Simulation summary

| formula | system | functional | remark | isotropic ⁸⁹Y hyperfine coupling a [MHz] | axial ⁸⁹Y hyperfine coupling b (A∥ = a + 2b) [MHz] |
|---|---|---|---|---|---|
| m-hafnium oxide | complex of a Nb atom occupying a Hf lattice site and an Y atom occupying a Hf lattice site, charge +1, spin 1/2, about C1 symmetry, nucleus: Y with 7 O at 2.16 to 2.37 Å, part of the defect, 2.37 Å from the atom with the most spin | hybrid DFT (HSE06) | the isotropic part lacks core polarization | 2.88 | -0.16 |
| cubic yttrium oxide | complex of a F atom occupying an O lattice site and a Hf atom occupying an Y lattice site, charge -2, spin 1, on the Y site with 6 O at a mean 2.28 Å, about C1 symmetry, nucleus: Y with 5 O at 2.26 to 2.34 Å and 1 F at 2.32 Å, 3.69 Å from the atom with the most spin | hybrid DFT (HSE06) | hardly checked against measurements for such a metal; the orbital term is left out, and may be large; the isotropic part lacks core polarization | -10.8 | -0.81 |